C1 O4 Si1 (P4/nbm) / DFT (PBEsol) (remark: doubtful: it includes the strain energy of another functional's geometry) / formation energy: -1.1 eV atom⁻¹
Mo3 Nb1 S8 (Imm2) / GFN1-xTB (tight binding) / atomic volume: 17 Å^3/atom
C5 Ge3 Si5 Sn3 (R3m) / PET-OMat-S (machine-learned potential) / lowest zone-centre optic mode frequency (negative when imaginary): 41.63 1/cm
Mo1 S4 Zr1 (Cmmm) / DFT (PBE) / electronic density of states near the Fermi level (within about 0.2 eV): 0.774 states/eV per atom